Simulation summary

HSE gives a Li interstitial neighboring substitutional Cd on the Ga site (Li_i–Cd_Ga) in gallium mononitride (charge +1, spin 1/2, about Cs symmetry, nucleus: Ga with 4 N at 1.94 to 1.95 Å, 1.95 Å from the atom with the most spin) a ⁶⁹Ga quadrupolar coupling constant CQ of 10.4 MHz, an EFG asymmetry parameter η of 0.41, a N↑ − N↓ in the atom's Voronoi cell of -0.005 electrons, a s-orbital spin population in the atom's PAW sphere of -0.005 electrons, a p-projected spin magnetization within the atom's PAW sphere of -0.008 electrons and an integrated d spin density inside the atomic PAW sphere of 0.009 electrons.

DD-PBE0 on HSE06 geometries predicts that Tc on Ga's site in β-Ga2O3 (charge +3, spin 1/2, on the Ga site with 4 O at a mean 1.84 Å, about Cs symmetry, nucleus: Ga with 6 O at 1.90 to 2.23 Å, 3.55 Å from the atom with the most spin, mean of 2 alike) has a ⁶⁹Ga quadrupolar coupling constant CQ of 23.2 MHz and a N↑ − N↓ in the atom's Voronoi cell of 0.005 electrons.